DFT results

* diamond-cubic germanium (Fd-3m, no. 227), S at a substitutional site (SGe), net magnetization 0 μB (q = +2), 1 μB (q = +1): DD-r2SCAN (remark: such barriers missed their lab check, and real ones can be far lower) Marcus capture barrier (electron capture at charge +2) 2.49 eV, classical capture barrier from the configuration-coordinate curves (hole capture at charge +1) 0.24 eV, Marcus capture barrier (hole capture at charge +1) 0.27 eV
* gas-phase reaction Ru(cod)(CO)3 → Ru(cod)(CO)2 + CO, cod: 1,5-cyclooctadiene: ωB97M-V//PBE0-D3(BJ) (remark: this method missed its lab check) reaction enthalpy at 298 K 135.1 kJ/mol
* indium gallium zinc oxide (ZnInGaO4) (R3m, no. 160), F substitutional on O (FO), ordered model, O site with 1 Ga and 3 Zn neighbors, q = +1, without phonon-carrier scattering, isotropic average: r2SCAN + T-matrix and Boltzmann transport (remark: this method missed its lab check on dopants that give free carriers; the defect's scattering is probably a little low; the real, disordered material conducts heat much less well) lattice thermal conductivity at 300 K (1e17 defects/cm³) 24.8 W/(m K), lattice thermal conductivity at 300 K (1e18 defects/cm³) 24.7 W/(m K), lattice thermal conductivity at 300 K (1e19 defects/cm³) 24.3 W/(m K), lattice thermal conductivity at 300 K (1e20 defects/cm³) 21.5 W/(m K), lattice thermal conductivity at 300 K (1e21 defects/cm³) 14.5 W/(m K)
* 4H-silicon carbide (P63mc, no. 186), N–Cl defect pair (NC–ClC), 4H structure, charge state +2, at the carbon site coordinated by 4 silicon atoms at 1.88 to 1.90 Å: DFT-r2SCAN Bader charge of Si (one atom 1.8 Å from the defect's centre) 1.95 e, Bader charge of Si (mean over 2 atoms 2.5 Å from the defect's centre, the lower in value of 2 sorts there) 2.71 e, Bader charge of Si (mean over 2 atoms 2.5 Å from the defect's centre, the higher in value of 2 sorts there) 2.83 e, Bader charge of C (one atom 2.6 Å from the defect's centre) -2.73 e, Bader charge of C (one atom 2.7 Å from the defect's centre) -2.73 e, Bader charge of C (one atom 3.2 Å from the defect's centre) -2.73 e
* gas-phase dissociative ionization e⁻ + AlMe(NiPr2) → AlMe⁺ + NiPr2 + 2 e⁻: B2GP-PLYP-D3(BJ)//ωB97X-D3(BJ) (remark: not checked against measurements) thermochemical threshold energy at 0 K 10.04 eV
* TiN(111), with a full layer of O in the places of the next N, and H on one O in three, reaction O-H* + MoO2Cl2 → O-MoO2Cl* + HCl, 0.93 nm² cell: RPBE//r2SCAN+rVV10 (remark: not checked against measurements) reaction energy (from the separated reactants to the adsorbed products) 0.31 eV, reaction energy (from the separated reactants to the separated products) 0.39 eV, desorption energy of the gaseous product 0.08 eV
* isolated neutral B–Tl atom pair, lowest electronic state found, unrestricted calculation: scalar-relativistic r2SCAN net number of unpaired spins (0.5 Å apart) 0.00, net number of unpaired spins (0.6 Å apart) 2, net number of unpaired spins (0.7 Å apart) 2, net number of unpaired spins (0.8 Å apart) 2, net number of unpaired spins (0.9 Å apart) 2, net number of unpaired spins (1 Å apart) 2
* rock-salt NbC (Fm-3m), averaged over orientations, single crystal with fully diffuse surfaces: r2SCAN + a Boltzmann size-effect model (remark: not checked against measurements; its bulk resistivity comes from a calculation that missed its lab check) square-wire resistivity at 295 K (5 nm wide) 38.3 μΩ cm, square-wire resistivity at 295 K (10 nm wide) 31.0 μΩ cm, square-wire resistivity at 295 K (20 nm wide) 27.6 μΩ cm, square-wire resistivity at 295 K (50 nm wide) 25.7 μΩ cm
* indium phosphide (InP) (F-43m, no. 216), (111) CTB, rotation-type twin, normal tensile strain ε_⊥ = 3%, enthalpy at the fixed stress of that strain, twin-to-twin separation 35 Å: HSE06 on r2SCAN geometries (remark: not checked against measurements; a shift away from the gap comes only from the repetition) computed band gap narrowing -0.003 eV, valence band edge relative to the perfect crystal's 0.005 eV, conduction band edge relative to the perfect crystal's 0.008 eV
* the gas-phase dissociative ionization e⁻ + HfF2(NH2) → HfF2 + NH2⁺ + 2 e⁻: PBE0-D3(BJ)//ωB97X-D3(BJ) (remark: not checked against measurements; the spin-orbit correction may lower a closed shell slightly too much) thermochemical threshold energy at 0 K 15.62 eV
* the reaction CH3OH* → CH2OH* + H* on Ru(10-15): r2SCAN+rVV10//rev-vdW-DF2 (remark: the same calculation in rev-vdW-DF2 missed its lab check) activation barrier from the adsorbed reactant 0.39 eV, energy of the transition state relative to the gas-phase reactant -0.81 eV
* SiO2 on the (0001) and (000-1) surfaces of 4H-SiC, interstitial H (charge +1; at the interface at the C face (000-1) of 4H-SiC; nearest its centre are H at 0.0 Å, C at 1.1 Å and Si at 1.8 Å) in a stack: PBEsol on HSE06 geometries (remark: atoms' shifts narrowly missed their lab check; one small model of the interface) initial-state O 1s binding-energy shift caused by the defect (one atom 3.3 Å from the defect's centre) 0.54 eV, initial-state C 1s binding-energy shift caused by the defect (one atom 3.3 Å from the defect's centre) 0.69 eV, initial-state Si 2p binding-energy shift caused by the defect (one atom 3.3 Å from the defect's centre) 0.55 eV
* non-crystalline Si3N4 with 4.3 surface NH2 and 4.3 surface NH per square nanometer, reaction [C11H19O2]* + Hf(NMe2)4 → NMe2* + [C11H19O2]Hf(NMe2)3 (Hf(NMe2)4 = tetrakis(dimethylamido)hafnium) at a full inhibitor layer of 2,2,6,6-tetramethyl-3,5-heptanedione (enol) (bound by Hthd + NH2* → C11H19O2* + NH3; 1.7 per nm²), 1.16 nm² slab cell, gas phase at 10 Pa: transition-state theory on HSE06-D3(BJ)//r2SCAN+rVV10 (remark: not checked against measurements; from a constrained structure, not a true saddle; its edge-sharing tetrahedra may be unusually reactive; one patch of a glass that a learned potential made; the final products' energy is unknown; the slab has a lower form; with estimated vibrations) log10 of the net rate per site in s⁻¹, ignoring competing reactions (150 °C) -86.0, log10 of the net rate per site in s⁻¹, ignoring competing reactions (250 °C) -70.8, log10 of the net rate per site in s⁻¹, ignoring competing reactions (350 °C) -60.5
* bare m-HfO2(-111) surface, surface O atom (bonded to H and 2 Hf; 0.1 Å above the adsorbate-free surface's top heavy atom) beside reacted HCl (split into Cl (on Hf) and H (on O)), θ = 0.76 nm⁻²: r2SCAN on r2SCAN+rVV10 geometries (remark: other products may be lower) Bader charge of O (ground state) -1.31 e, Bader charge of O (with the core hole, counting its charge) -0.82 e
* aqueous [In(HO2)(H2O)5]²⁺, octahedral, singlet, ligand bound by 1 O, protonated at O; ligand, in any protonation state: peroxide: ωB97M-V/SMD//B3LYP-D4 with no outer waters HOMO energy -10.024 eV, LUMO energy (may be a diffuse state) -0.066 eV, continuum solvation energy -1016.8 kJ/mol, dipole moment (about the center of mass) 13.27 D
* Mo-for-Si substitution at the (112)[1-10] symmetric tilt grain boundary in MoSi2 with the C11b structure, 0.82 nm² per antisite atom: DFT-r2SCAN (remark: not checked against measurements) Rice-Wang change in the work of separation per antisite atom (negative if embrittling) (antisite atom at its most stable site on either fracture surface) 0.17 eV, change in the work of separation per area (antisite atom at its most stable site on either fracture surface) 0.03 J/m², free-surface segregation energy from a substitutional site in bulk MoSi2 (negative if bound) (antisite atom at its most stable site on either fracture surface) -2.46 eV